Within r²SCAN, Al4Mg4Y5 in I4/m, No. 87 is found to have a density of states at the Fermi level of 0.61 per eV per atom.
Within r²SCAN, epsilon-NbN in P63/mmc is found to have a density of states at the Fermi level of 0.65 per eV per atom.